We ran r²SCAN on HgCdTl4S4 [P2/m] and found that its formation energy is -0.4 eV/atom.
We ran HSE on PtRb4As2 [R-3m] (under an applied pressure of 6 GPa) and found that its density of states N(E) averaged over approximately EF ± 0.2 eV is 0.311 states/eV per atom.
We ran PET-OMat-S (machine-learned potential) on Al6IrNi3Pt2 [Amm2] and found that its average volume per atom is 13 Å³ per atom.
We ran DD-r2SCANH on TlGaF6 [R-3] and found that its calculated Eg^dir is 7.331 eV.
When In3Ag4 [I4/mmm] (under an applied pressure of 5 GPa) is calculated with r²SCAN, the average volume per atom is 19 Å³ per atom.
When Pd6TaSb [P4/mmm] is calculated with r²SCAN, the average volume per atom is 16 Å³ per atom.
When Ge2Se5 [C2/m] is calculated with PET-OMat-S (machine-learned potential), the formation energy is -0.1 eV/atom.
When CrV2TiN4 [Cmmm] is calculated with SOGGA (remark: doubtful), the density of states N(E) averaged over approximately EF ± 0.4 eV is 0.766 states/eV per atom, the degree of spin polarisation around EF is -3.81 % and the max. atomic spin moment ms is 1.691 Bohr magnetons.
We ran r²SCAN on Al4GaMn5 [P4/mmm] (remark: doubtful: the cell is unstable against strain in DFT) and found that its G_VRH is 47.39 GPa, its E_VRH is 123.6 GPa, its c11 is 120.9 GPa, its c12 is 102.7 GPa, its c13 is 95.05 GPa and its c33 is 120.5 GPa.
When AgAlSnS4 [C2] is calculated with rSCAN (remark: doubtful: it includes the strain energy of another functional's geometry), the formation energy is -0.7 eV/atom.
We ran r²SCAN on Ni2CoHf3Si3 [P3m1] (+3% [0001] uniaxial strain) and found that its density of states N(E) averaged over approximately EF ± 0.2 eV is 0.595 states/eV per atom, its E(ε) − E(0) is 6.613 meV/atom and its axial stress under uniaxial loading (tensile positive) is 4.074 GPa.
When PdCoFeMn [I-4m2] is calculated with GGA-PBEsol (remark: not the ground state), the B0 is 183 GPa.